Computed values

formula; symmetry; system; functional; remark; result
MnSn(PO4)2; C2/m; double counting: following, bands: pbesol, kelvin: 600; PBEsol+DMFT at 600 K, paramagnetic; -; "Eg (DMFT, paramagnetic) 3.46 eV; largest screened local moment along one axis from paramagnetic DMFT 4.87 Bohr magnetons; largest unscreened (instantaneous) local moment along one axis within DMFT 4.88 Bohr magnetons"
HfV2O6; Pbcn; double counting: following, bands: pbesol, kelvin: 600; PBEsol+DMFT at 600 K, paramagnetic; -; "Eg (DMFT, paramagnetic) 0.0 eV; largest screened local moment along one axis from paramagnetic DMFT 0.96 Bohr magnetons; largest unscreened (instantaneous) local moment along one axis within DMFT 1.54 Bohr magnetons"
monoclinic Mn5O8; C2/m; -; PBEsol+DMFT at 600 K, paramagnetic; probably too wide; Eg (DMFT, paramagnetic) 2.52 eV
CaTi2O4-type ferroferric oxide; -; -; PBEsol+DMFT at 600 K, paramagnetic; probably too wide; Eg (DMFT, paramagnetic) 3.9 eV
orthorhombic Al2VO5; Pnnm; double counting: following, bands: pbesol, kelvin: 600; PBEsol+DMFT at 600 K, paramagnetic; -; "Eg (DMFT, paramagnetic) 0.41 eV; largest screened local moment along one axis from paramagnetic DMFT 0.99 Bohr magnetons; largest unscreened (instantaneous) local moment along one axis within DMFT 1.55 Bohr magnetons"
orthorhombic Ba4FeTaO8; Cmmm; double counting: following, bands: pbesol, kelvin: 600; PBEsol+DMFT at 600 K, paramagnetic; -; "Eg (DMFT, paramagnetic) 2.69 eV; largest screened local moment along one axis from paramagnetic DMFT 4.72 Bohr magnetons; largest unscreened (instantaneous) local moment along one axis within DMFT 4.74 Bohr magnetons"
rhombohedral MgCdFe4O8; R3m; double counting: following, bands: pbesol, kelvin: 600; PBEsol+DMFT at 600 K, paramagnetic; -; "Eg (DMFT, paramagnetic) 3.9 eV; largest screened local moment along one axis from paramagnetic DMFT 4.73 Bohr magnetons; largest unscreened (instantaneous) local moment along one axis within DMFT 4.75 Bohr magnetons"